amorphous HfO2/amorphous Al2O3 heterostructure, Al atom (bonded to 3 O at 1.78 to 1.80 Å and 1 Al at 2.70 Å; 1.5 Å from the defect's centre; 5.6 Å into the amorphous Al2O3 from the interface) at an O vacancy (charge 0; 4.2 Å into the amorphous Al2O3 from the interface) in a stack by HSE06 ΔSCF (remark: atoms' shifts narrowly missed their lab check; one small model of the interface; the frozen core made Al's shifts 12% off in test molecules) => Al 2p core-level shift relative to the same atom in the defect-free structure -0.82 eV
rhombohedral LaAlO3 (R-3c), Ti on Al's site, charge +1, atom: Al with 6 O at 1.88 to 1.91 Å, 3.8 Å from the defect by PBEsol ΔSCF on r2SCAN geometries (remark: such values missed their lab check, which had only other elements) => Al 2p core-electron binding energy shift (ΔCEBE) relative to the pristine lattice 0.09 eV
amorphous HfO2 layer between (001)-oriented Ti3AlC electrodes, added Al atom (bonded to 4 O at 1.74 to 1.81 Å; 2.9 Å into the amorphous HfO2 from the electrode's outer plane) at Al on Hf's site (2.9 Å into the amorphous HfO2 from the electrode's outer plane) in a stack by PBEsol ΔSCF on r2SCAN geometries (remark: atoms' shifts narrowly missed their lab check; one small model of the interface; includes a wider rearrangement of the stack; the stack's own moments are left out; the frozen core made Al's shifts 12% off in test molecules) => Al 2p CLS vs. the average BE in the defect-free electrode interior 3.06 eV, initial-state (IS) core-level shift ΔE_IS of Al 2p, with the mean binding energy inside the electrode of the defect-free system taken as zero 1.72 eV, Al 2p CLS, final-state part (ref. electrode interior mean, no defect) 1.34 eV
pair of Mo(110) electrodes separated by amorphous Al2O3, Al atom (bonded to 3 O at 1.79 to 1.91 Å and 2 Mo at 2.66 to 2.97 Å; 2.3 Å into the amorphous Al2O3 from the electrode's outer plane) in a stack by LAK ΔSCF on r2SCAN geometries (remark: atoms' shifts narrowly missed their lab check; one small model of the interface; the stack has a lower, rebuilt form; the shift's zero is unsure by a few tenths of an eV; the frozen core made Al's shifts 12% off in test molecules) => Al 2p binding energy shift relative to the average in amorphous Al2O3 at 3 to 5.5 Å from the metal -1.74 eV
amorphous Al2O3/amorphous In3GaZn2O8 heterostructure, Al atom (bonded to 4 O at 1.74 to 1.80 Å; 4.0 Å from the defect's centre; 4.9 Å into the amorphous Al2O3 from the interface) at an O vacancy with added H (charge +3; 4.7 Å into the amorphous Al2O3 from the interface) in a stack by HSE06 ΔSCF (remark: atoms' shifts narrowly missed their lab check; one small model of the interface; includes a wider rearrangement of the stack; atoms move off their sites; the passivant doesn't stay bonded at the defect; the frozen core made Al's shifts 12% off in test molecules) => Al 2p core-level shift with respect to the mean binding energy in the interior of a-Al2O3 without the defect 1.09 eV
h-BN (P63/mmc), Al on B's site next to N on B's site, at the measured lattice, charge 0, atom: Al with 4 N at 1.75 to 2.08 Å, part of the defect by PBEsol ΔSCF on r2SCAN geometries (remark: such values missed their lab check, which had only other elements) => Al 2p XPS chemical shift vs. Al on the B site (q = 0) 0.17 eV
amorphous ZrO2 on amorphous Al2O3, Al atom (bonded to 4 O at 1.84 to 1.87 Å; 1.7 Å from the defect's centre; 2.7 Å into the amorphous Al2O3 from the interface) at an O vacancy (charge 0; 1.1 Å into the amorphous Al2O3 from the interface) in a stack by PBEsol ΔSCF on HSE06 geometries (remark: atoms' shifts narrowly missed their lab check; one small model of the interface; the frozen core made Al's shifts 12% off in test molecules) => Al 2p core-level shift with respect to the mean binding energy in the interior of a-Al2O3 without the defect -0.86 eV, Al 2p core-level shift in the initial-state approximation, relative to the average for atoms inside the amorphous Al2O3 in the absence of the defect -0.15 eV, core-hole relaxation contribution to the Al 2p chemical shift vs. the defect-free a-Al2O3 interior average -0.71 eV
carbon (C) (Fd-3m, No. 227), S on a lattice site paired with Al on a lattice site, charge -1, atom: Al with 3 C at 1.74 to 1.75 Å and 1 S at 1.99 Å, part of the defect by r2SCAN ΔSCF (remark: such values missed their lab check, which had only other elements; one k-point can split like atoms by about 0.3 eV) => Al 2p XPS chemical shift vs. Al on the C site (q = -1) 0.61 eV, initial-state term of ΔE_B(Al 2p) (reference: Al on the C site, defect charge -1) 0.68 eV, final-state screening term in ΔE_B(Al 2p) relative to Al_C(q = -1) -0.07 eV
amorphous Al2O3/amorphous InGaZn4O7 heterostructure, Al atom (bonded to 3 O at 1.77 to 1.79 Å and 1 N at 1.78 Å; bonded to the added N; 5.1 Å into the amorphous Al2O3 from the interface) at an O vacancy with added N (charge -1; 5.3 Å into the amorphous Al2O3 from the interface) in a stack by HSE06 ΔSCF (remark: atoms' shifts narrowly missed their lab check; one small model of the interface; the frozen core made Al's shifts 12% off in test molecules) => Al 2p core-level shift with respect to the mean binding energy in the interior of a-Al2O3 without the defect -1.09 eV
amorphous Al2O3 capacitor with TaN(001) electrodes and 4.8 excess O atoms per nm², Al atom (bonded to 4 O at 1.74 to 1.84 Å; 2.0 Å from the defect's centre; 4.0 Å into the amorphous Al2O3 from the electrode's outer plane) at an O vacancy (2.0 Å into the amorphous Al2O3 from the electrode's outer plane) in a stack by r2SCAN ΔSCF (remark: atoms' shifts narrowly missed their lab check; one small model of the interface; the stack has a lower, rebuilt form; includes a wider rearrangement of the stack; the shift's zero is unsure by a few tenths of an eV; the frozen core made Al's shifts 12% off in test molecules) => Al 2p binding energy shift with respect to the average in defect-free amorphous Al2O3 at 3–5.5 Å from the metal 0.07 eV
alpha-Al2O3 (R-3c), Y on Al's site next to a vacancy of Al, charge -3, atom: Al with 6 O at 1.79 to 2.00 Å, 2.5 Å from the defect by HSE06 ΔSCF on r2SCAN geometries (remark: such values missed their lab check, which had only other elements) => Al 2p core-electron binding energy shift (ΔCEBE) relative to the pristine lattice -1.63 eV
amorphous Al2O3/amorphous InGa3Zn2O8 heterostructure, Al atom (bonded to 4 O at 1.77 to 2.01 Å and 1 N at 2.01 Å; bonded to the added N; 0.1 Å into the amorphous InGa3Zn2O8 from the interface) at N on O's site with added H (charge 0; 1.0 Å into the amorphous InGa3Zn2O8 from the interface) in a stack by HSE06 ΔSCF (remark: atoms' shifts narrowly missed their lab check; one small model of the interface; the frozen core made Al's shifts 12% off in test molecules; includes this model's interface dipole) => Al 2p core-level shift with respect to the mean binding energy in the interior of a-Al2O3 without the defect -0.08 eV
Al0.25Ga0.75N/Si3N4 heterostructure formed on the polar surfaces of Al0.25Ga0.75N, Al atom (bonded to 3 N at 1.87 to 1.88 Å and 1 Se at 2.38 Å; bonded to the added Se; 1.0 Å into the Al0.25Ga0.75N from the interface at the metal face (0001) of Al0.25Ga0.75N) at an N dangling bond (backed by two Si and one Al) with Se in place of the N (charge 0; 1.4 Å into the amorphous Si3N4 from the interface at the metal face (0001) of Al0.25Ga0.75N) in a stack by HSE06 ΔSCF (remark: atoms' shifts narrowly missed their lab check; one small model of the interface; the frozen core made Al's shifts 12% off in test molecules) => ΔE_B(Al 2p) with respect to the mean E_B inside the Al0.25Ga0.75N without the defect 0.00 eV
HZO (HfZrO4) (Pc, No. 7), substitutional W on the Hf site paired with substitutional Al on the Zr site, polar orthorhombic phase, Hf and Zr in alternate (001) planes, charge +1, atom: Al with 6 O at 1.90 to 2.10 Å, part of the defect by PBEsol ΔSCF on r2SCAN geometries (remark: such values missed their lab check, which had only other elements) => Al 2p XPS chemical shift vs. Al on the Hf site (q = -1) 0.10 eV
W(110)/a-Al2O3/W(110) stack with 6.2 extra O atoms per nm², Al atom (bonded to 5 O at 1.81 to 1.95 Å; bonded to the added O; 3.0 Å into the amorphous Al2O3 from the electrode's outer plane) at interstitial O (1.3 Å outside the electrode's outer plane) in a stack by PBEsol ΔSCF on r2SCAN geometries (remark: atoms' shifts narrowly missed their lab check; one small model of the interface; the stack has a lower, rebuilt form; the shift's zero is unsure by a few tenths of an eV; the frozen core made Al's shifts 12% off in test molecules) => Al 2p binding energy shift with respect to the average in defect-free amorphous Al2O3 at 3–5.5 Å from the metal 0.00 eV, initial-state part of the Al 2p XPS chemical shift, measured from the mean line position 3–5.5 Å away from the metal in amorphous Al2O3 with the defect absent 0.05 eV, final-state binding-energy shift ΔE_final of Al 2p w.r.t. the site average in pristine a-Al2O3 at a distance of 3 to 5.5 Å from the metal -0.05 eV
wurtzite gallium(III) nitride (P6_3mc, No. 186), substitutional Al on the Ga site paired with substitutional Al on the Ga site, charge 0, atom: Al with 4 N at 1.89 to 1.90 Å, part of the defect by HSE06 ΔSCF on r2SCAN geometries (remark: such values missed their lab check, which had only other elements) => Al 2p XPS chemical shift vs. Al on the Ga site (q = 0) 0.03 eV
zinc-blende AlAs (F-43m), vacancy of As next to interstitial H, charge +2, atom: Al with 1 H at 1.66 Å and 3 As at 2.46 to 2.47 Å, 1.7 Å from the defect by r2SCAN ΔSCF (remark: such values missed their lab check, which had only other elements; one k-point can split like atoms by about 0.3 eV) => Al 2p core-electron binding energy shift (ΔCEBE) relative to the pristine lattice 0.47 eV, initial-state term of ΔE_B(Al 2p) (defective minus perfect crystal) 0.35 eV, ΔE_B(Al 2p) due to final-state effects (vs. the pristine host) 0.12 eV
Al2O3 on Ge(001), Al atom (bonded to 5 O at 1.76 to 2.08 Å; 3.6 Å from the defect's centre; 4.5 Å into the amorphous Al2O3 from the interface) at an O vacancy (charge +2; 3.5 Å into the amorphous Al2O3 from the interface) in a stack by PBEsol ΔSCF on HSE06 geometries (remark: atoms' shifts narrowly missed their lab check; one small model of the interface; includes a wider rearrangement of the stack; the frozen core made Al's shifts 12% off in test molecules) => Al 2p core-level shift relative to the same atom in the defect-free structure 1.63 eV, initial-state component of the Al 2p CLS vs. the same atom in the defect-free cell 1.62 eV, final-state contribution to the Al 2p core-level shift relative to the same atom without the defect 0.01 eV
4H-silicon carbide (P6_3mc, No. 186), substitutional F on the C site paired with substitutional Al on the Si site, 4H polytype, charge 0, on the C site with 4 Si at 1.89 Å and the Si site with 4 C at 1.89 to 1.90 Å, atom: Al with 1 F at 1.85 Å and 3 C at 1.93 to 1.95 Å, part of the defect by HSE06 ΔSCF on r2SCAN geometries (remark: such values missed their lab check, which had only other elements) => Al 2p XPS chemical shift vs. Al on the Si site (q = -1) 1.49 eV
amorphous Al2O3/amorphous SiO2 heterostructure, Al atom (bonded to 3 O at 1.74 to 1.89 Å and 1 Al at 2.67 Å; 1.4 Å from the defect's centre; at the interface) at an O vacancy (charge 0; 0.5 Å into the amorphous Al2O3 from the interface) in a stack by PBEsol ΔSCF on HSE06 geometries (remark: atoms' shifts narrowly missed their lab check; one small model of the interface; the frozen core made Al's shifts 12% off in test molecules) => Al 2p core-level shift with respect to the mean binding energy in the interior of a-Al2O3 without the defect -0.41 eV, Al 2p core-level shift in the initial-state approximation, relative to the average for atoms inside the amorphous Al2O3 in the absence of the defect -0.13 eV, core-hole relaxation contribution to the Al 2p chemical shift vs. the defect-free a-Al2O3 interior average -0.28 eV
bixbyite yttria, O monovacancy paired with substitutional Al on the Y site, charge 0, on the Y site with 6 O at 2.25 to 2.33 Å, atom: Al with 3 O at 1.84 to 1.89 Å, part of the defect by r2SCAN ΔSCF (remark: such values missed their lab check, which had only other elements) => Al 2p XPS chemical shift vs. Al on the Y site (q = 0) -1.08 eV, initial-state term of ΔE_B(Al 2p) (reference: Al on the Y site, defect charge 0) -0.13 eV, final-state screening term in ΔE_B(Al 2p) relative to Al_Y(q = 0) -0.95 eV
amorphous Al2O3/amorphous InGaZnO4 heterostructure, Al atom (bonded to 3 O at 1.70 to 1.78 Å and 1 F at 1.76 Å; bonded to the added F; 2.0 Å into the amorphous Al2O3 from the interface) at an O vacancy with added H and F (charge +2; 0.1 Å into the amorphous Al2O3 from the interface) in a stack by r2SCAN ΔSCF on HSE06 geometries (remark: atoms' shifts narrowly missed their lab check; one small model of the interface; includes a wider rearrangement of the stack; the frozen core made Al's shifts 12% off in test molecules) => Al 2p core-level shift with respect to the mean binding energy in the interior of a-Al2O3 without the defect 0.81 eV
beta-Ga2O3 (C2/m), Al on Ga's site next to Ge on Ga's site, charge +1, on the Ga site with 6 O at 1.94 to 2.07 Å and the Ga site with 4 O at 1.84 to 1.87 Å, atom: Al with 6 O at 1.87 to 1.98 Å, part of the defect by r2SCAN ΔSCF (remark: such values missed their lab check, which had only other elements) => Al 2p XPS chemical shift vs. Al on the Ga site (q = 0) 0.46 eV, initial-state term of ΔE_B(Al 2p) (reference: Al on the Ga site, defect charge 0) 0.46 eV, final-state screening term in ΔE_B(Al 2p) relative to Al_Ga(q = 0) 0.00 eV
(100)-oriented orthorhombic Hf0.5Zr0.5O2 on amorphous Al2O3, Al atom (bonded to 5 O at 1.82 to 2.02 Å; 2.9 Å from the defect's centre; 2.3 Å into the amorphous Al2O3 from the interface) at interstitial O (charge 0; 4.1 Å into the amorphous Al2O3 from the interface) in a stack by PBEsol ΔSCF on HSE06 geometries (remark: atoms' shifts narrowly missed their lab check; one small model of the interface; the alloy is an ordered stand-in; a lower structure may be missing; the frozen core made Al's shifts 12% off in test molecules) => Al 2p core-level shift with respect to the mean binding energy in the interior of a-Al2O3 without the defect 0.45 eV, Al 2p core-level shift in the initial-state approximation, relative to the average for atoms inside the amorphous Al2O3 in the absence of the defect 0.58 eV, core-hole relaxation contribution to the Al 2p chemical shift vs. the defect-free a-Al2O3 interior average -0.13 eV
wurtzite aluminum nitride (P6_3mc, No. 186), N monovacancy paired with substitutional Li on the Al site, charge +1, atom: Al with 4 N at 1.81 to 2.24 Å and 1 Al at 2.64 Å, 2.6 Å from the defect by PBEsol ΔSCF on r2SCAN geometries (remark: such values missed their lab check, which had only other elements) => Al 2p core-electron binding energy shift (ΔCEBE) relative to the pristine lattice 1.01 eV
Al2O3/GaN(0001), Al atom (bonded to 4 O at 1.66 to 1.92 Å; 2.3 Å from the defect's centre; 4.2 Å into the amorphous Al2O3 from the interface at the N face (000-1) of GaN) at interstitial H (charge +1; 2.1 Å into the amorphous Al2O3 from the interface at the N face (000-1) of GaN) in a stack by HSE06 ΔSCF (remark: atoms' shifts narrowly missed their lab check; one small model of the interface; the glass has partly ordered; includes a wider rearrangement of the stack; the frozen core made Al's shifts 12% off in test molecules) => Al 2p core-level shift with respect to the mean binding energy in the interior of a-Al2O3 without the defect 0.27 eV
Al2O3/In0.5Ga0.5As(001) stack (cation-terminated substrate), Al atom (bonded to 5 O at 1.83 to 1.95 Å and 1 F at 2.10 Å; bonded to the added F; 2.3 Å into the amorphous Al2O3 from the interface) at a Ga dangling bond (backed by two As and one O) with added F (charge 0; at the interface) in a stack by r2SCAN ΔSCF on HSE06 geometries (remark: atoms' shifts narrowly missed their lab check; one small model of the interface; the alloy is an ordered stand-in; the frozen core made Al's shifts 12% off in test molecules) => Al 2p core-level shift with respect to the mean binding energy in the interior of a-Al2O3 without the defect -0.30 eV